DFT results

1. splitting of surface-bound H₂O₂ into 2 surface-bound OH fragments on the (110) face of molybdenum already carrying 1.8 CH₂CHCHCH₂ per square nanometer, 1.12 nm² cell: optB88-vdW//rev-vdW-DF2 (remark: the same calculation in rev-vdW-DF2 missed its lab check on clean surfaces' barriers; the layer has a lower arrangement that the search missed; a lower path, on which other bonds change too, may exist; no saddle, as the path falls straight to the products; a reactant or product has no intact minimum) energy of the proposed path's top above the separately adsorbed products 5.25 eV, energy of the proposed path's top relative to the gas-phase reactant -0.86 eV